First-principles data

Q: What does r²SCAN give for zinc metasilicate (11-20) (space group #160) (t_film = 9.4 Å)?
A: The surface energy per unit area is -0.06 J m⁻².

Q: What does r²SCAN+SOC give for the (010) surface of Ir7Rh3 (space group C2/m) (7.6 Å film) (remark: doubtful: it includes the strain energy of another functional's geometry)?
A: The surface energy per unit area is 3.04 J m⁻².

Task: estimate the SCAN result for Sn2Ge3Se2Te3 (11-20) (space group #160) (t_film = 6.3 Å) (remark: doubtful: it includes the strain energy of another functional's geometry).
Answer: surface energy per unit area 0.36 J m⁻²

Q: What does r²SCAN give for CaTaIr (100) (space group #129) (t_film = 6.7 Å)?
A: The surface energy per unit area is 1.69 J m⁻².

Task: estimate the HSE12s result for V5Al (100) (space group #65) (t_film = 4.3 Å) (remark: doubtful: it includes the strain energy of another functional's geometry).
Answer: surface energy per unit area 2.57 J m⁻²

Task: estimate the r²SCAN+D3(BJ)-ATM result for lanthanum vanadate (001) (space group #88) (t_film = 14.8 Å).
Answer: surface energy per unit area 0.86 J m⁻²

Task: estimate the r²SCAN result for MnRhCoGa (110) (space group #216) (t_film = 4.1 Å) (remark: doubtful).
Answer: surface energy per unit area 1.84 J m⁻²

Task: estimate the BLYP result for LaAu2GaSi (100) (space group #129) (t_film = 4.3 Å) (remark: doubtful: it includes the strain energy of another functional's geometry).
Answer: surface energy per unit area 0.77 J m⁻²

Task: estimate the PET-OMat-S (machine-learned potential) result for Hf5MoN6 (10-10) (space group #189) (t_film = 4.6 Å).
Answer: surface energy per unit area 2.01 J m⁻²

Task: estimate the PBEsol result for BaNiSi (100) (space group #129) (t_film = 12.0 Å).
Answer: surface energy per unit area 0.84 J m⁻²

Q: What does PBEsol give for V10Mn (100) (space group #12) (t_film = 20.6 Å)?
A: The surface energy per unit area is 3.05 J m⁻².

Q: What does r²SCAN give for ZrRuFeSn (110) (space group #216) (t_film = 4.4 Å)?
A: The surface energy per unit area is 1.58 J m⁻².